First-principles data

We ran G0W0@ωB97X-D3(BJ)//ωB97X-D3(BJ) on gaseous HfCl3(hmds) (name: (bis(trimethylsilyl)amido)trichlorohafnium) (remark: not checked against measurements) and found that its binding energy of occupied level 1, counted from the highest, with levels of like energy grouped is 9.7 eV, its binding energy of occupied level 2, counted from the highest, with levels of like energy grouped is 10.7 eV, its binding energy of occupied level 3, counted from the highest, with levels of like energy grouped is 11.1 eV, its binding energy of occupied level 4, counted from the highest, with levels of like energy grouped is 11.2 eV, its binding energy of occupied level 5, counted from the highest, with levels of like energy grouped is 11.4 eV and its binding energy of occupied level 6, counted from the highest, with levels of like energy grouped is 11.7 eV.

When O vacancy with added N near the amorphous SiO₂/amorphous InGaZnO₄ interface (5.6 Å deep in a-SiO₂, measured from interface 1) is calculated with hybrid DFT (HSE06) (remark: one site in one model; not checked against measurements), the E_bind of N (isolated-atom reference, positive = stable against loss of the atom), same charge +1 with and without the atom is 2.50 eV and the E_bind of N (isolated-atom reference, positive = stable against loss of the atom), same charge 0 with and without the atom is 5.02 eV.

We ran hybrid DFT (HSE06) on a Si₂Ge≡Ge• centre near the SiO₂/relaxed Si₀.₂₅Ge₀.₇₅(001) interface (0.9 Å into the Si0.25Ge0.75 from interface 1, total charge -1, reaction: Ge-H + H in a bond of the channel → bare Ge + H2) (remark: one path at one site in one model; the bonds that change differ from those named; this method missed its lab check) and found that its forward activation energy is 0.45 eV, its activation energy of the reverse reaction is 0.86 eV and its ΔE = E_final − E_initial is -0.41 eV.

When the Sn-Zn pair (Sn_Ga–Zn_Ga) in monoclinic Ga₂O₃ (most stable geometry for each charge state) is calculated with hybrid DFT (HSE06) (remark: the supercell may bias an open shell's anisotropy; its two charges lie on unlike sites or axes; a charge isn't stable at this strain; not checked against measurements), the CTL (+1/0) referenced to the valence band edge, +2% in-plane biaxial strain on (001) is 0.433 eV.

We ran binary-encounter-Bethe (BEB) theory on G0W0 levels//ωB97X-D3(BJ) on gaseous CF2BrI (name: bromodifluoroiodomethane) (remark: this method missed its lab check) and found that its maximum total EI cross section is 12.6 Å².

We ran RPBE//r2SCAN+rVV10 on the reaction Mg-O-H* + ZrCl4 → Mg-O-ZrCl3* + HCl (next cycle's ligand exchange; following O-H* + MgCp2 → O-Mg(C5H5)* + CpH and then O-Mg(C5H5)* + H2O → O-Mg(OH)* + CpH; the grafted Mg is bonded to two O and one OH of the surface) on (101) face of α-cristobalite (SiO₂) bearing 4.9 single silanols (≡Si–OH) per square nanometre (periodic cell with a 1.63 nm² cross section) (remark: r2SCAN+rVV10 missed its lab check on barriers; no saddle was found; other bonds change too; the reference surface relaxed to a lower form; the starting fragment isn't quite the equation's; the surface rearranged as it relaxed) and found that its Ea (from the adsorbed state) is 1.12 eV.

We ran r2SCAN-D4/SMD//B3LYP-D4 with no outer waters on the aqueous conversion of [Sn(C2H8NO)2(OH)2]²⁺ (distorted seesaw, singlet, ligand bound by 2 alcohol OH, protonated at amine N ×2 and coordinated alcohol O ×2) to [Sn(C2H7NO)(C2H8NO)(OH)]²⁺ (seesaw, singlet, ligand bound by 2 alcohol OH and 1 amine N, protonated at amine N and coordinated alcohol O ×2) (balanced by liquid water; ligand, in any protonation state: ethanolamine) (remark: not checked against measurements) and found that its standard ΔG at 25 °C is 7.5 kJ mol⁻¹.

When a freestanding (100) thin film (t = 1.1 nm) of Al₂Cu in I4/mcm (11 atomic planes, both surfaces truncated at the Al plane 1.09 Å above the next Al plane, ordered array of 3.5 N adatoms per nm² on the upper surface) is calculated with DFT (r2SCAN) (remark: not checked against measurements; partly reconstructed from the ideal cut), the energy of adsorption per nitrogen atom from 1/2 N₂, negative when bound, neglecting zero-point vibrations is -1.23 eV.

When La_i in amorphous Zr₂Al₂O₇ (charge state +3, ground-state site in each structural model, averaged over models) is calculated with DFT (r2SCAN) (remark: this method missed its lab check; a learned potential made the glass), the minimum interatomic distance to La is 2.33 angstrom.

We ran r2SCAN+rVV10 on the reaction Hf(SCH3)* + 3 F* → Hf vacancy + HfF3(SCH3)(g) at a top Hf atom (originally bonded to 6 F; already out on the surface, 6.3 Å from its lattice site) on fluorinated monoclinic HfO2(-111), with 18.3 F per nm² (in a rebuilt form of the surface, 1.31 nm² cell) (remark: not checked against measurements; the surface has many rebuilt forms, and lower ones may exist; the surface is metastable, as it has a lower form) and found that its energy cost of releasing the etch product from the surface into the gas phase is 2.68 eV.

We ran RPBE on NSc in Fm3̄m ([100] tensile deformation with full transverse and shear relaxation) (remark: not checked against measurements; in r2SCAN an instability sets in before the peak) and found that its engineering tensile strain at peak stress is 17.5 %.

We ran ωB97M-V/SMD//B3LYP-D4 on HCl-assisted H₂O₂ oxidation of the Si–H bond in Si(SiH₃)₂F-H in water (Si cluster model) (microsolvated by 3 additional waters, 1 M etchant with its components preassociated, oxidation via a stepwise route) (remark: this method missed its lab check) and found that its activation free energy at 25 °C (largest rise from the reactants or any earlier minimum) is 114.8 kJ mol⁻¹ and its log10 of the per-bond transition state theory rate in s⁻¹ at 25 °C with 1 M preformed etchant complex is -7.3.

We ran CCSD(T)//ωB97X-D3(BJ) on the metathesis reaction Nb(CH₃)₃Cl₂(g) + SiH₃N(CH₃)₂(g) → Nb(N(CH₃)₂)(CH₃)₂Cl₂(g) + SiH₃CH₃(g) (remark: not checked against measurements) and found that its molar reaction enthalpy ΔrH at T = 298 K is -88.2 kJ mol⁻¹.

When an O atom (bonded to 1 In, 1 Ga and 1 Zn; 2.75 Å from the defect) at interstitial H (charge +1; as a hydroxyl; nearest metals Zn at 2.4 Å, Zn at 2.4 Å, Zn at 2.7 Å, In at 2.8 Å and Ga at 2.9 Å) in low-density amorphous InGaZnO₄ (5.24 g/cm³) is calculated with DFT (r2SCAN) (remark: such values missed their lab check; a learned potential made the glass; includes a lasting rearrangement of the glass), the ¹⁷O quadrupole coupling constant (C_Q) is 5.13 MHz and the asymmetry parameter η of the electric field gradient tensor is 0.52.

When the [MnBr(H₂O)₅]⁺ cation in water (total spin 5/2 in an octahedral environment) is calculated with B3LYP-D4/C-PCM with no outer waters, the d(Mn–Br) is 2.588 angstrom, the r_min(Mn–O_water) is 2.236 angstrom and the longest Mn–OH2 bond length is 2.254 angstrom.

When the reaction TaHCp2(NH)* + H* → TaCp2(NH)* + H2* on N-terminated ε-TaN(10-11) is calculated with r2SCAN+rVV10//rev-vdW-DF2 (remark: the same calculation in rev-vdW-DF2 missed its lab check; the barrier may be far too high, as the path may not begin at the reactant's lowest pose; the path's real top is probably higher; probably too high; only an estimate, as no saddle converged; a reactant or product has no intact minimum), the barrier height from the separately adsorbed reactants is 2.05 eV.

When a MoS₂ multilayer of 6 layers in the AbA BcB CaC BcB AbA BcB stacking order (stacking written from the bottom layer up, anion sites capitalized) is calculated with r2SCAN+rVV10, the interplanar spacing across the van der Waals gap between layers 1 and 2 from the bottom is 3.103 angstrom, the interplanar spacing across the van der Waals gap between layers 2 and 3 from the bottom is 3.095 angstrom, the interplanar spacing across the van der Waals gap between layers 3 and 4 from the bottom is 3.094 angstrom, the interplanar spacing across the van der Waals gap between layers 4 and 5 from the bottom is 3.096 angstrom and the interplanar spacing across the van der Waals gap between layers 5 and 6 from the bottom is 3.105 angstrom.

When the reaction Ni(CO)4* → Ni(CO)3* + CO* on Ni-terminated δ-Ni2Si(100) (axes b < a < c) precovered with 2.9 N(CH3)2 per nm² (simulation cell of 1.05 nm² in the surface plane) is calculated with optB88-vdW//rev-vdW-DF2 (remark: the same calculation in rev-vdW-DF2 missed its lab check on clean surfaces' barriers; the layer rearranges into a higher form than its reference, and a lower one may exist; the saddle is mainly another motion than the bond's breaking), the apparent activation barrier, referenced to the gas-phase reactant is -1.65 eV.

We ran harmonic transition-state theory on r2SCAN+rVV10//rev-vdW-DF2 on the reaction Si2Cl6* → 2 SiCl3* on Ni/Si-terminated NiSi(111) precovered with 5.2 Cl per nm² (1.16 nm² cell) (remark: the same calculation in rev-vdW-DF2 missed its lab check on clean surfaces' barriers; the search may have missed a lower arrangement of the layer; only an estimate, as no saddle converged; may be too fast, as any rise to the separated fragments isn't counted) and found that its log₁₀ of the forward rate constant kf (s⁻¹) at 200 °C is -17.9, its log₁₀ of the forward rate constant kf (s⁻¹) at 300 °C is -12.8, its log₁₀ of the forward rate constant kf (s⁻¹) at 400 °C is -9.2 and its log10 of the reactive uptake coefficient at 300 °C, excluding site blocking by the layer is -25.6.

We ran DFT-PBEsol on the solute Bi on the (110) surface of Mo in Im-3m (unreconstructed, with the step along [1-11], on the vicinal (5 4 -1) surface with terraces 11.5 Å wide, one Bi per 8.1 Å of step, relative to Bi in place of a top-layer Mo atom in the terrace's middle) (remark: not checked against measurements) and found that its site energy E_site of an impurity substituting for a host Mo atom in the step-edge row is -0.56 eV, its energy of the adatom site at the step, with the extra Mo atom at its bulk chemical potential is -0.57 eV and its terrace adatom site energy E_site (bulk reference for the extra host Mo atom) is 0.04 eV.

When an O atom (bonded to 1 In and 2 Ga; 2.77 Å from the defect) at an O vacancy (charge +2; the missing O was bonded to 3 In and 1 Ga; nearest metals In at 2.4 Å, Ga at 2.5 Å, In at 2.5 Å, In at 2.6 Å and Ga at 3.3 Å) in amorphous In-Ga oxide (In:Ga = 2:1) is calculated with DFT (r2SCAN) (remark: such values missed their lab check; a learned potential made the glass; includes a lasting rearrangement of the glass), the ¹⁷O quadrupole coupling constant (C_Q) is 5.33 MHz and the asymmetry parameter η of the electric field gradient tensor is 0.56.

We ran rev-vdW-DF2 on the Mg adatom defect in free-standing monolayer MoTe₂ (2H phase) (remark: such values missed their lab check) and found that its E(+/0) - E_VBM is 0.23 eV, its E_CBM - E(+/0) is 0.88 eV and its (+1/0) transition level referenced to vacuum is -4.85 eV.

We ran ωB97M-V/SMD//B3LYP-D4 on the hafnium silicate model compound SiF₃-OHf(OH)₃ undergoing Si–O cleavage by HF combined with H₃O⁺ in aqueous medium (1 M pre-complexed etchant, +3 explicit H2O, associative route) (remark: this method missed its lab check; includes the metal's uptake of water; the metal may hold too few waters; forms with a further bridge, which can be much lower, were left out) and found that its relative Gibbs energy of the pre-reactive complex (25 °C, separated reactants as zero) is -84.1 kJ mol⁻¹, its ΔG of TS1 for Si-F bond formation at 25 °C with respect to the separate reactants is -59.8 kJ mol⁻¹, its G(first intermediate, adduct) − G(separated reactants) at 25 °C is -96.4 kJ mol⁻¹, its Gibbs free energy of TS2 (2 H transfers) relative to the separated reactants at 25 °C is -59.3 kJ mol⁻¹, its relative free energy at 25 °C of the adduct formed as the second intermediate, with the sum of the isolated reactants set to zero is -72.4 kJ mol⁻¹ and its Gibbs energy of the third activated complex (Si-O bond forming) minus the summed Gibbs energies of the individual reactants at 25 °C is -62.7 kJ mol⁻¹.

We ran HSE06 ΔSCF on r2SCAN+rVV10 geometries on a surface Hf atom (bonded to 6 O, and to N of the adsorbate; 0.8 Å below the adsorbate-free surface's top heavy atom; one of 2 alike) beside intact adsorbed Zr(NMe2)4 on bare monoclinic HfO2(-111) (coverage 0.76 per nm²) (remark: its lab check passed, but had no case like this; its calibration, in a metal, may not carry over; less sure for a transition metal in a compound) and found that its Hf 4f7/2 core-level binding energy (CLBE, from the surface's pre-adsorption vacuum level, aligned to one measured peak) is 21.32 eV.

We ran CCSD(T)//ωB97X-D3(BJ) on the gas-phase dissociative ionization e⁻ + TiCl4(NCMe) → TiCl4 + MeCN⁺ + 2 e⁻ (NCMe: acetonitrile) (remark: not checked against measurements; some of this molecule's thresholds have a large triples correction) and found that its Eth (thermochemical, 0 K) is 12.54 eV.

When La-site Al in hexagonal La₂O₃ (charge -1, Cs but nearly C3v symmetry, atom: the defect's Al, with 4 O as neighbours) is calculated with DFT (r2SCAN), the Einstein frequency along the stiffest axis (all other atoms fixed) is 516 cm-1, the Einstein wavenumber along the intermediate principal axis (all other atoms fixed) is 512 cm-1 and the Einstein-oscillator wavenumber ν̃_E for one atom vibrating along its axis of smallest force constant in an otherwise rigid lattice is 449 cm-1.

When an O atom (of a hydroxyl; neighbours Zn at 1.99 Å (which has 4 O), In at 2.30 Å (6 O), In at 2.46 Å (6 O); H at 0.983 Å; 0.98 Å from the defect) at interstitial H (charge +1; as a hydroxyl; nearest metals Zn at 2.4 Å, Zn at 2.6 Å, In at 2.7 Å, In at 2.9 Å and In at 2.9 Å) in amorphous ternary oxide containing indium and zinc in a mole ratio of 2 to 1 (broadened by 1 eV, energy scale aligned to the experimental peak of ZnO) is calculated with r2SCAN with half a core hole (remark: not checked against measurements; a learned potential made the glass), the oxygen K-edge photoabsorption cross section at peak 1 of 2 is 0.91 Mb and the absolute height of the 2nd of 2 peaks in the oxygen K-edge absorption spectrum is 1.21 Mb.

When Ge-site Os in rutile GeO₂ (charge +1, spin 3/2, about D2h symmetry, nucleus: Ge with 6 O at 1.84 to 1.91 Å, 2.94 Å from the atom with the most spin, mean of 2 alike) is calculated with PBEsol on HSE06 geometries (remark: the ground state is unsure; not a gapped ground state in this method; the isotropic part lacks core polarization), the isotropic component of the germanium-73 hyperfine tensor is -13.5 MHz and the uniaxial part (A∥ − A_iso)/2 of the Ge-73 hyperfine tensor is -0.44 MHz.

We ran RPBE on a single Ge adatom on the adsorbate-free W-terminated WC(0001) face (remark: not checked against measurements) and found that its adsorption energy relative to the free atom (negative = bound) is -3.963 eV.

We ran DFT-PBEsol on silicon diffusion along the coincidence-site-lattice interface between aluminum (111) and titanium-terminated TiN(111) (13:12 supercell match, relative rotation 16.1°, with the strain (-1.7% and -1.7%) applied to TiN) (remark: the same calculation in r2SCAN missed its lab check; an idealized interface) and found that its Q = E_f + Em along [1̄01] (E_f = 0 if no defect must form) is 1.45 eV and its Q = E_f + Em along [12̄1] (E_f = 0 if no defect must form) is 1.45 eV.

When peracetic acid/HF-mediated oxidation of the Ge-Ge bond of GeH(GeH₃)₂-GeH₃ (cluster model for Ge) in water (+3 explicit H2O, [preassociated etchant] = 1 M, one-step oxidation) is calculated with PBE0-D3(BJ)/SMD//B3LYP-D4 (remark: this method missed its lab check; B3LYP-D4 and ωB97M-V disagree, so the saddle may be misplaced; ωB97M-V's barriers for Ge and SiGe are far above those from measured etch rates), the activation free energy at 25 °C (largest rise from the reactants or any earlier minimum) is 126.9 kJ mol⁻¹ and the log10 of the per-bond transition state theory rate in s⁻¹ at 25 °C with 1 M preformed etchant complex is -9.4.

When the homogeneous gas-phase protolytic reaction between MoCl₄ and H₂O₂ producing Mo(OOH)Cl₃ and HCl is calculated with CCSD(T)//ωB97X-D3(BJ) (remark: the same calculation in ωB97M-V missed its lab check on activation energies; its basis overbinds saddles with such heavy atoms, so the barrier is probably too low), the enthalpy of activation at 298 K (triplet pathway, from separated reactants) is -1.8 kJ mol⁻¹.